DFT results

Task: estimate the r²SCAN+rVV10 result for a full inhibitor layer of acetic acid (bound by AcOH → C2H3O2* + ½ H2) on bare cubic TaN(100), distorted (1.54 nm² cell, 5.2 molecules per nm²) (remark: its electronic state is in doubt; r2SCAN+rVV10's magnetism here may be an artefact).
Answer: average O-Ta bond length to the surface 2.13 Å, mean fragment charge (Bader) for the largest adsorbed piece of a molecule -0.71 e and dipole moment change per cell with respect to the uninhibited surface (positive end outward = positive) 0.64 e Å